First-principles data

When tetragonal Ir$_4$CuAl$_5$ (space group P4/mmm) is calculated with DFT (PBEsol), the elastic constant C33 is 298.6 GPa, the elastic constant C44 is 133.6 GPa, the Poisson's ratio (Hill average) is 0.281, the longitudinal speed of sound in a polycrystal is 5.507 km/s, the transverse speed of sound in a polycrystal is 3.038 km/s and the elastic Debye temperature is 425.9 K.

We ran MS0 on the point defect $\mathrm{Pb_{In}}$ in rhombohedral Ag$_6$InAl (space group R$\bar{3}$) (site fraction 1/4) and found that its density of states within about 0.4 eV of the Fermi level is 0.270 states/eV per atom.

When a freestanding sheet of rhombohedral HfTeHI (space group R3m) (1 monolayer) is calculated with SCAN, the mean electron mass is 1.16 electron masses.

When the (110) surface of FeCoSb4 (space group P2/m) (11.2 Å film) is calculated with HSEsol (remark: doubtful), the work function is 4.7 eV.

When the neutral point defect $\mathrm{Sn_{Ta}}$ in tetragonal TaSn$_2$ (space group I4/mcm) (24 atoms/cell) is calculated with r²SCAN+rVV10, the density of states within about 0.4 eV of the Fermi level is 0.513 states/eV per atom.

We ran HISS on orthorhombic Al$_2$InAs$_3$ (space group Cmc2$_1$) and found that its hole mass (harmonic mean over directions) is 0.276 m_e and its energy of mixing from InAs and AlAs in the P63mc structure is -0.421 meV/atom.

We ran DFT (r2SCAN) on the point defect $\mathrm{Zr_{La}}$ (9-fold site) in orthorhombic La$_4$NiGa$_3$ (space group Pmm2) (site fraction 1/16) and found that its lattice constant a is 4.296 Å, its lattice constant b is 4.542 Å, its lattice constant c is 10.62 Å, its mean distance from the doped site to its 9 nearest neighbours is 3.088 Å and its change in volume per atom is -2.086 %.

When the neutral point defect $\mathrm{Zr_{As}}$ (6-fold site) in rhombohedral ZrTiAs$_2$ (space group R3m) (28 atoms/cell) is calculated with GAM, the density of states within about 0.4 eV of the Fermi level is 0.593 states/eV per atom.

When the neutral point defect $\mathrm{Zr_{Ir}}$ in tetragonal CaZrIr$_2$ (space group P4/mmm) (32 atoms/cell) is calculated with DFT (r2SCAN), the density of states within about 0.4 eV of the Fermi level is 0.464 states/eV per atom.

When a thin film exposing the (100) face of Ba$_6$CaMg (~10 Å thick ({110} of the parent tetragonal lattice)) is calculated with DFT (r2SCAN), the density of states within about 0.2 eV of the Fermi level is 1.639 states/eV per atom.

When the point defect $\mathrm{I_{Te}}$ (site 2 of 3) in monoclinic Cd$_8$Se$_3$Te$_5$ (space group Cm) (site fraction 1/10) is calculated with hybrid DFT (HSE06), the computed widest gap near the Fermi level is 1.261 eV and the computed gap between filled and empty levels is 0.000 eV.

When a neutral Ti-on-Sb antisite (next to 10 Ti) in Ti10ZnSb5 (space group C2) (32-atom cell) is calculated with DFT (PBEsol) (remark: doubtful: the average over energy may be far from the value at the Fermi level itself, and can even change the other way), the density of states within about 0.4 eV of the Fermi level is 0.977 states/eV per atom.